DFT results

1. Rb2CaZnF6 (Fm-3m), S substituting for F, 1 in 24: DD-RSH-CAM total spin moment m_s of the cell 1 μB
2. wolframite-type TaScO4, lithium replacing scandium, 1 out of 4: r2SCAN meta-GGA (remark: doubtful: the run may have ended in a false, metastable or unconverged electronic or spin state) total spin moment m_s of the cell 2 μB
3. zinc-blende GaN (No. 216), platinum replacing gallium, 1 out of 27: EV93 total spin moment m_s of the cell 3 μB, maximum spin magnetic moment on a single atom 1.375 μB
4. rhombohedral CrInO2 (No. 166), magnesium replacing chromium, 1 out of 7: r2SCAN meta-GGA (remark: doubtful: the moment doesn't fit the electron count, so bands are partly filled on this k-mesh) total spin moment m_s of the cell 17.35 μB, maximum spin magnetic moment on a single atom 2.522 μB
5. rhombohedral Cr2PbK2O8 (No. 166), neutral lead-on-chromium antisite, 26-atom simulation cell: MN15 total spin moment m_s of the cell 2 μB, maximum spin magnetic moment on a single atom 0.418 μB
6. rhombohedral CsHSe (No. 160), neutral hydrogen interstitial, 36-atom simulation cell: r2SCAN meta-GGA total spin moment m_s of the cell 1 μB
7. rhombohedral NbScMg2O6 (No. 146), chlorine replacing oxygen (site 1 of 2), 1 out of 24: AM05 total spin moment m_s of the cell 0.999 μB, maximum spin magnetic moment on a single atom 0.681 μB
8. AsP3, lead replacing arsenic in a sheet, 1 out of 12: r2SCAN+rVV10 total spin moment m_s of the cell 1 μB, maximum spin magnetic moment on a single atom 0.154 μB